1. bare AlN (10-10) substrate, surface Al atom (bonded to 3 N, and to Cl of the adsorbate; level with the adsorbate-free surface's top heavy atom; one of 2 alike) beside reacted Si2Cl6 (split into Cl4Si2 (on Al and N) and 2 × Cl (on Al)), coverage 1.08 per nm²: PBEsol ΔSCF on r2SCAN+rVV10 geometries (remark: its lab check passed, but had no case like this; other products may be lower) ΔBE(Al 2p3/2) vs. the substrate peak 1.61 eV